{"formula": "Sr2Pd3AuSn4", "sg": "P-4m2", "xc": "DFT-r2SCAN", "E_f [eV atom⁻¹]": -0.70}
{"formula": "MgGa3Al2", "sg": "Cmmm", "xc": "DFT-r2SCAN", "E_f [eV atom⁻¹]": 0.02}
{"formula": "Ba8Bi3SbBr4", "sg": "R-3m", "xc": "r2SCAN+rVV10", "E_f [eV atom⁻¹]": -1.73}
{"formula": "Ga4Sc3Zn4", "sg": "Immm", "xc": "DFT-r2SCAN", "E_f [eV atom⁻¹]": -0.47}
{"formula": "SrPd2GaSb", "sg": "P4/nmm", "xc": "DFT-r2SCAN", "E_f [eV atom⁻¹]": -0.81}
{"formula": "Ba5I2O12", "sg": "Pnma", "xc": "DFT-r2SCAN", "E_f [eV atom⁻¹]": -2.07, "expt.": "Ba5I2O12 (phase not stated): formation enthalpy = -944.7 kcal/mol (298 K)"}
{"formula": "InSrZn2", "sg": "Pmma", "xc": "DFT-r2SCAN", "E_f [eV atom⁻¹]": -0.35}
{"formula": "MnV2Te4", "sg": "C2/m", "xc": "DFT-r2SCAN", "E_f [eV atom⁻¹]": -0.58}
{"formula": "Ni9SbZr2", "sg": "P4/mmm", "xc": "DFT-r2SCAN", "E_f [eV atom⁻¹]": -0.30}
{"formula": "AlIr2Y2", "sg": "C2/c", "xc": "DFT-r2SCAN", "E_f [eV atom⁻¹]": -0.99}
{"formula": "Pt2Sc3Sn3", "sg": "P-62m", "xc": "DFT-r2SCAN", "E_f [eV atom⁻¹]": -0.96}
{"formula": "Fr2MnTe2", "sg": "Ibam", "xc": "r2SCAN+rVV10", "E_f [eV atom⁻¹]": -1.06}
{"formula": "Cu2F9Fe", "sg": "P-3m1", "xc": "r2SCAN+U", "E_f [eV atom⁻¹]": -1.97}
{"formula": "Br3ClW", "sg": "P-1", "xc": "r2SCAN+U+rVV10", "E_f [eV atom⁻¹]": -0.63}
{"formula": "Ba2GeSe5", "sg": "P21/c", "xc": "r2SCAN+rVV10", "E_f [eV atom⁻¹]": -1.41}
{"formula": "Bi3I2O4Tl", "sg": "Amm2", "xc": "DFT-r2SCAN", "E_f [eV atom⁻¹]": -1.11}
{"formula": "Ca3N6Pu2Ta", "sg": "C2/m", "xc": "DFT-r2SCAN", "E_f [eV atom⁻¹]": -1.47}
{"formula": "Al4CaGa2Pd", "sg": "P4/mmm", "xc": "DFT-r2SCAN", "E_f [eV atom⁻¹]": -0.55}
{"formula": "NaHSe2", "sg": "P1", "xc": "DFT-r2SCAN", "E_f [eV atom⁻¹]": -0.46}
{"formula": "CaIn3Pd4", "sg": "P4/mmm", "xc": "DFT-r2SCAN", "E_f [eV atom⁻¹]": -0.64}
{"formula": "Br4Cl2OsTl2", "sg": "C2/m", "xc": "r2SCAN+rVV10", "E_f [eV atom⁻¹]": -0.74}
{"formula": "BiCaPd", "sg": "Pnma", "xc": "DFT-r2SCAN", "E_f [eV atom⁻¹]": -0.82}
{"formula": "lead(II) selenite", "sg": "P21/c", "xc": "DFT-r2SCAN", "E_f [eV atom⁻¹]": -1.12, "expt.": "PbSeO3 (monoclinic, P21/m): formation enthalpy = -537.6 kJ/mol (298 K)"}
{"formula": "Pd3Zn3Al", "sg": "R-3m", "xc": "DFT-r2SCAN", "E_f [eV atom⁻¹]": -0.54}
{"formula": "Ho3K3S8U", "sg": "R-3m", "xc": "r2SCAN+rVV10", "E_f [eV atom⁻¹]": -2.11}
{"formula": "HgF2", "sg": "Fm-3m", "xc": "DFT-r2SCAN", "E_f [eV atom⁻¹]": -1.61, "expt.": "formation enthalpy = -405 kJ/mol, or -1.4 eV/atom (298 K)"}
{"formula": "HgS8Sb4", "sg": "C2/c", "xc": "r2SCAN+rVV10", "E_f [eV atom⁻¹]": -0.29}
{"formula": "Ca2Ge2IrRu", "sg": "Ibam", "xc": "DFT-r2SCAN", "E_f [eV atom⁻¹]": -0.68}
{"formula": "AmCeO6Ra2", "sg": "Fm-3m", "xc": "DFT-r2SCAN", "E_f [eV atom⁻¹]": -3.18}
{"formula": "LaYO2(CN2)", "sg": "P3m1", "xc": "DFT-r2SCAN", "E_f [eV atom⁻¹]": -2.33}
{"formula": "AlCoCuHf", "sg": "P-3m1", "xc": "DFT-r2SCAN", "E_f [eV atom⁻¹]": -0.38}
{"formula": "LaPr2NdN4", "sg": "P2/m", "xc": "DFT-r2SCAN", "E_f [eV atom⁻¹]": -1.52}